DFT results

Crystal & Space group & Method & Calculated energy gap [eV] \\
\hline
K2NiH4 & I4/mmm & hybrid DFT (HSE06) & 0.0 \\